{"compound": "MgO (magnesium oxide)", "system": "Ag dopant on a Mg site (Ag(Mg)), ground-state configuration in each charge state", "method": "DD-r²SCAN", "remark": "not checked against measurements", "E(0/+1) - E_VBM [eV]": 2.62, "pressure coefficient of the (+1/0) charge transition level with respect to the valence band edge [meV/GPa]": 14, "pressure dependence of the (+1/0) level depth below EC, d(EC − ET)/dP [meV/GPa]": 51}
{"compound": "ordered Hf₀.₅Zr₀.₅O₂", "space_group": "P1̄", "system": "As dopant on a Hf site (As(Hf)), alloy with ordered site occupancies", "method": "HSE06", "remark": "the host's gap may be too narrow; this method missed its lab check", "E(-1/+1) - E_VBM [eV]": 2.36, "E_CBM - E(-1/+1) [eV]": 3.09}
{"compound": "O at the Se site of monolayer PdSe₂ in the pentagonal phase (free-standing)", "method": "dielectric-dependent range-separated hybrid r²SCAN", "remark": "such values missed their lab check", "E(-1/0) - E_VBM [eV]": 2.56, "E_CBM - E(-1/0) [eV]": 0.24, "absolute (0/-1) transition level (vacuum level = 0) [eV]": -3.74}
{"compound": "molybdenite (molybdenum disulfide)", "space_group": "P6₃/mmc", "system": "H interstitial defect (Hᵢ)", "method": "G₀W₀@r²SCAN + r²SCAN+rVV10 relaxation energies", "remark": "a charge may not be stable; not converged with the cell's size; not checked against measurements", "E(0/+1) - E_VBM [eV]": 0.94, "E(-1/0) - E_VBM [eV]": 1.06}
{"compound": "free-standing Janus WSSe ML (2H) containing Se at one W site", "method": "HSE06", "remark": "such values missed their lab check", "E(0/+1) - E_VBM [eV]": 0.29, "E_CBM - E(0/+1) [eV]": 1.95, "absolute (+1/0) transition level (vacuum level = 0) [eV]": -5.53, "E(-1/0) - E_VBM [eV]": 1.44, "E_CBM - E(-1/0) [eV]": 0.80, "absolute (0/-1) transition level (vacuum level = 0) [eV]": -4.38}
{"compound": "N on O's site in amorphous In-Ga-Zn oxide (In:Ga:Zn = 2:3:1)", "system": "at an O site originally bonded to Ga at 1.86 Å, Ga at 2.06 Å, In at 2.20 Å, In at 2.23 Å", "method": "r²SCAN", "remark": "a learned potential made the glass; not checked against measurements, and a related check on crystals missed; one site in one model", "E(-1/+1) - E_VBM [eV]": 0.73}
{"compound": "polar orthorhombic hafnium oxide", "space_group": "Pca2₁", "system": "Mg-C pair (Mg(Hf)–C(O)), ground-state configuration in each charge state", "method": "HSE06", "remark": "its two charges lie on unlike sites or axes; not checked against measurements", "E(+2/+4) - E_VBM [eV]": 2.39}
{"compound": "Co_Pt point defect in suspended monolayer 1T-PtSe₂", "method": "dielectric-dependent range-separated hybrid r²SCAN", "remark": "such values missed their lab check", "E(-1/0) - E_VBM [eV]": 1.14, "E_CBM - E(-1/0) [eV]": 1.33, "absolute (0/-1) transition level (vacuum level = 0) [eV]": -5.30}
{"compound": "zinc-blende ZnSe", "space_group": "F-43m", "system": "Zr on Zn's site", "method": "DD-RSH-CAM", "remark": "less sure for a partly filled d or f shell", "E(+1/+2) - E_VBM [eV]": 1.59, "E_CBM - E(+1/+2) [eV]": 1.49, "E(0/+1) - E_VBM [eV]": 2.54, "E_CBM - E(0/+1) [eV]": 0.54}
{"compound": "W-substitutional Mn in freestanding ML 2H-WS₂", "method": "r²SCAN+rVV10 with spin–orbit coupling", "remark": "such values missed their lab check", "E(-2/-1) - E_VBM [eV]": 2.33, "E_CBM - E(-2/-1) [eV]": -0.62, "absolute (-1/-2) transition level (vacuum level = 0) [eV]": -3.40}
{"compound": "ZnInGaO₄ (indium gallium zinc oxide)", "space_group": "R3m", "system": "Sn dopant on a Ga site (Sn(Ga))", "method": "DD-RSH-CAM + a hydrogenic model with r²SCAN's band mass", "remark": "the host's gap may be too wide; this method missed its lab check", "E(0/+1) - E_VBM [eV]": 4.44, "E_CBM - E(0/+1) [eV]": 0.03}
{"compound": "N on Se's site in free-standing monolayer 1T-SnSe2", "method": "dielectric-dependent range-separated hybrid r²SCAN", "remark": "the defect holds the carrier little better than the perfect sheet does; such values missed their lab check", "E(+1/+2) - E_VBM [eV]": 0.03, "E_CBM - E(+1/+2) [eV]": 2.33, "absolute (+2/+1) transition level (vacuum level = 0) [eV]": -7.02}
{"compound": "O on S's site in free-standing monolayer SnS (puckered)", "method": "dielectric-dependent range-separated hybrid r²SCAN", "remark": "the defect holds the carrier little better than the perfect sheet does; one charge is never the lowest in HSE06 (negative U); such values missed their lab check", "E(0/+1) - E_VBM [eV]": 0.06, "E_CBM - E(0/+1) [eV]": 3.02, "absolute (+1/0) transition level (vacuum level = 0) [eV]": -5.61, "E(-1/0) - E_VBM [eV]": 2.94, "E_CBM - E(-1/0) [eV]": 0.14, "absolute (0/-1) transition level (vacuum level = 0) [eV]": -2.73}
{"compound": "wurtzite ZnO", "space_group": "P63mc", "system": "interstitial Li", "method": "DD-RSH-CAM + a hydrogenic model with r²SCAN's band mass", "remark": "a lower state may be missing; the host's gap may be too wide; this method missed its lab check", "E(0/+1) - E_VBM [eV]": 3.91, "E_CBM - E(0/+1) [eV]": 0.03, "experiment": "ZnO (P63mc): defect level below the conduction band 0.05 eV (for Li, donor, interstitial)"}
{"compound": "wurtzite AlN", "space_group": "P63mc", "system": "Si on N's site, net spin 2 μB at charge +3 and 3 μB at charge +2", "method": "HSE06", "remark": "one charge is never the lowest (negative U); the spin is unsure", "E(+2/+3) - E_VBM [eV]": 1.42, "E_CBM - E(+2/+3) [eV]": 4.17}
{"compound": "1T-SnS₂ (monolayer, free-standing), defect: Sb adatom", "method": "dielectric-dependent range-separated hybrid r²SCAN", "remark": "such values missed their lab check", "E(+1/+2) - E_VBM [eV]": 1.20, "E_CBM - E(+1/+2) [eV]": 2.39, "absolute (+2/+1) transition level (vacuum level = 0) [eV]": -6.83, "E(-1/0) - E_VBM [eV]": 3.06, "E_CBM - E(-1/0) [eV]": 0.52, "absolute (0/-1) transition level (vacuum level = 0) [eV]": -4.97}
{"compound": "Mn on Mo's site in free-standing monolayer 2H-MoTe2", "method": "HSE06", "remark": "such values missed their lab check", "E(0/+1) - E_VBM [eV]": 0.41, "E_CBM - E(0/+1) [eV]": 1.16, "absolute (+1/0) transition level (vacuum level = 0) [eV]": -4.81, "E(-1/0) - E_VBM [eV]": 0.94, "E_CBM - E(-1/0) [eV]": 0.63, "absolute (0/-1) transition level (vacuum level = 0) [eV]": -4.27}
{"compound": "zincblende boron phosphide", "space_group": "F4̄3m", "system": "O dopant on a P site (O(P))", "method": "G₀W₀@r²SCAN + r²SCAN relaxation energies", "remark": "a lower state may be missing; a charge may not be stable; not converged with the cell's size; not checked against measurements", "E(-1/0) - E_VBM [eV]": 1.92}
{"compound": "ordered In₀.₁₂₅Al₀.₈₇₅N", "space_group": "Cm", "system": "Mo dopant on an Al site (Mo(Al)), chemically ordered alloy, 4b site, 4 N neighbors, mean bond length 1.90 Å", "method": "DD-RSH-CAM", "remark": "less sure for a partly filled d or f shell", "E(+2/+3) - E_VBM [eV]": 1.30, "E_CBM - E(+2/+3) [eV]": 3.92, "E(+1/+2) - E_VBM [eV]": 1.92, "E_CBM - E(+1/+2) [eV]": 3.30, "E(0/+1) - E_VBM [eV]": 3.83, "E_CBM - E(0/+1) [eV]": 1.39}
{"compound": "beta-SiC", "system": "Er on C's site", "method": "HSE06", "remark": "a less sure level; a lower state may be missing; a charge may not be stable; not checked against measurements; 4f levels left out", "E(+1/+2) - E_VBM [eV]": 1.64, "E_CBM - E(+1/+2) [eV]": 0.58}
{"compound": "H adsorbed on free-standing single-layer SnO", "method": "r²SCAN+rVV10", "remark": "such values missed their lab check", "E(-1/+1) - E_VBM [eV]": 1.77, "E_CBM - E(-1/+1) [eV]": 1.64, "absolute (+1/-1) transition level (vacuum level = 0) [eV]": -4.08}
{"compound": "Mo-substitutional Sb in freestanding ML 2H-MoSe₂", "method": "r²SCAN+rVV10 with spin–orbit coupling", "remark": "such values missed their lab check", "E(-2/-1) - E_VBM [eV]": 2.02, "E_CBM - E(-2/-1) [eV]": -0.56, "absolute (-1/-2) transition level (vacuum level = 0) [eV]": -3.46}
{"compound": "cubic Y2O3", "space_group": "Ia-3", "system": "interstitial Ru", "method": "DD-RSH-CAM", "remark": "a lower state may be missing; less sure for a partly filled d or f shell; a charge may not be stable; the carriers may be the host's own; the host's gap may be too wide; this method missed its lab check", "E(+4/+5) - E_VBM [eV]": 0.96, "E_CBM - E(+4/+5) [eV]": 6.12}
{"compound": "h-BN", "space_group": "P63/mmc", "system": "Nb on B's site", "method": "G₀W₀@r²SCAN + r²SCAN+rVV10 relaxation energies", "remark": "less sure for a partly filled d or f shell; the host's gap may be too narrow; not converged with the cell's size; not checked against measurements", "E(-2/-1) - E_VBM [eV]": 5.69}
{"compound": "Si₂CN₄ (silicon carbodiimide nitride)", "space_group": "Aea2", "system": "Ga dopant on a Si site (Ga(Si))", "method": "r²SCAN with HSE06 band edges + a polaron self-interaction correction", "remark": "the host's gap may be too narrow; this method missed its lab check", "E(-1/0) - E_VBM [eV]": 1.38, "E_CBM - E(-1/0) [eV]": 4.40}
{"compound": "O-site N dopant in amorphous InGaZnO (In/Ga/Zn = 2/1/3)", "system": "O site, originally CN = 3 with r(O–Zn) = 1.88, 1.92 Å and r(O–In) = 2.04 Å", "method": "HSE06", "remark": "a learned potential made the glass; not checked against measurements, and a related check on crystals missed; one site in one model; includes a lasting rearrangement of the glass", "E(-1/+1) - E_VBM [eV]": 2.27}
{"compound": "Ni_i in amorphous Si₃N₄", "system": "ground-state site in each structural model, averaged over models", "method": "DD-PBE0 on r²SCAN geometries", "remark": "not checked against measurements; a learned potential made the glass; the guest binds to a flaw of the glass in some cells", "E(+1/+2) - E_VBM [eV]": 1.55, "E(0/+1) - E_VBM [eV]": 2.58}
{"compound": "tetragonal rutile tin dioxide", "system": "Be dopant on a Sn site (Be(Sn))", "method": "r²SCAN with HSE06 band edges + a polaron self-interaction correction", "remark": "the host's gap may be too narrow; the carriers probably lie mostly on the host's atoms", "E(-2/-1) - E_VBM [eV]": 1.85, "E_CBM - E(-2/-1) [eV]": 1.00}
{"compound": "Se vacancy (V_Se) in an unsupported GaSe monolayer", "method": "HSE06", "remark": "such values missed their lab check", "E(0/+1) - E_VBM [eV]": 0.41, "E_CBM - E(0/+1) [eV]": 2.44, "absolute (+1/0) transition level (vacuum level = 0) [eV]": -5.90, "E(-1/0) - E_VBM [eV]": 2.22, "E_CBM - E(-1/0) [eV]": 0.62, "absolute (0/-1) transition level (vacuum level = 0) [eV]": -4.09}
{"compound": "an adatom of I on free-standing monolayer 2H-WSe2", "method": "dielectric-dependent range-separated hybrid r²SCAN", "remark": "such values missed their lab check", "E(0/+1) - E_VBM [eV]": -0.02, "E_CBM - E(0/+1) [eV]": 2.60, "absolute (+1/0) transition level (vacuum level = 0) [eV]": -5.79, "E(-1/0) - E_VBM [eV]": 1.35, "E_CBM - E(-1/0) [eV]": 1.23, "absolute (0/-1) transition level (vacuum level = 0) [eV]": -4.42}
{"compound": "alpha-alumina", "space_group": "R3̄c", "system": "vacancy-F pair (V(O)–F(O)), ground-state configuration in each charge state", "method": "r²SCAN", "remark": "its two charges lie on unlike sites or axes; not checked against measurements", "E(0/+1) - E_VBM [eV]": 5.90, "pressure coefficient of the (+1/0) charge transition level with respect to the valence band edge [meV/GPa]": 21, "pressure dependence of the (+1/0) level depth below EC, d(EC − ET)/dP [meV/GPa]": 29}
{"compound": "GaN (gallium nitride)", "system": "Pd dopant on a Ga site (Pd(Ga)), ground-state configuration in each charge state", "method": "HSE06", "remark": "not checked against measurements", "E(0/+1) - E_VBM [eV]": 0.57, "pressure coefficient of the (+1/0) charge transition level with respect to the valence band edge [meV/GPa]": 3, "pressure dependence of the (+1/0) level depth below EC, d(EC − ET)/dP [meV/GPa]": 35}